First-principles data

Within r2SCAN, TaN in P-6m2 (WC-type structure, in shear on (10-10) along [-12-10], other stresses relaxed) is found to have a distance between the Ta-N neighbours that the load stretches most (at 17.5% shear strain) of 2.313 Å, a distance between the Ta-N neighbours that the load stretches most (at 21% shear strain) of 2.329 Å, a distance between the Ta-N neighbours that the load stretches most (at 24.5% shear strain) of 2.344 Å, a distance between the Ta-N neighbours that the load stretches most (at 28% shear strain) of 2.354 Å and a distance between the Ta-N neighbours that the load stretches most (at 31.5% shear strain) of 2.362 Å.